Simulation summary

DD-PBE0 predicts that the Cs_i⁰ defect in HgCs2I4 (#4) (28-atom cell) (remark: doubtful) has a total spin moment per cell of 1 μB.
rVV10 predicts that the Ni_Ga defect in GaS (#166) (1 in 14) has a total spin moment per cell of 1 μB and a largest local magnetic moment (spin contribution) of 0.662 μB.
LDA gives Ir substituting for Si in ε-FeSi (P213) (6.25% Ir) (remark: doubtful: the moment doesn't fit the electron count, so bands are partly filled on this k-mesh) a total spin moment per cell of 8.765 μB and a largest local magnetic moment (spin contribution) of 1.508 μB.
r²SCAN+D3(BJ) predicts that Zn substituting for Sc (site 1 of 2) in Y3ScO6 (R-3) (1 in 4) has a total spin moment per cell of 1 μB and a largest local magnetic moment (spin contribution) of 0.136 μB.